{"compound": "cadmium iodide", "system": "freestanding sheet, in-plane strain: -0.8%, biaxial", "method": "PBEsol", "mean distance to the closest neighbouring atom [angstrom]": 2.969, "distance between the outermost atomic planes [angstrom]": 3.442, "shortest I–neighbor distance in the first coordination shell [angstrom]": 2.969, "first-shell I bond distance (max.) [angstrom]": 2.969}
{"compound": "monoclinic Ir7Ni", "space_group": "C2/m", "system": "(100) biaxial strain, ε = +1.2%", "method": "PET-OMat-S (machine-learned potential)", "total energy per atom referenced to zero strain [meV per atom]": 8.006, "mean in-plane normal stress in the tension-positive convention [GPa]": 7.364}
{"compound": "orthorhombic Zr3TiO8", "space_group": "Amm2", "system": "at 4 gigapascals", "method": "r2SCAN", "first-shell O bond distance (max.) [angstrom]": 2.079, "volume change [%]": -2.152}
{"compound": "cubic LuTl3", "space_group": "Pm-3m", "method": "PBE", "ħω_p (directional average) [eV]": 6.649, "directionally averaged resistivity–mean free path product [10⁻¹⁶ Ω m²]": 10.65, "Poisson's ratio from the Hill-averaged bulk and shear moduli": 0.373, "vL (polycrystal) [km s⁻¹]": 2.246, "shear sound speed (polycrystalline) [km s⁻¹]": 1.012, "θD from elastic constants [K]": 113.4}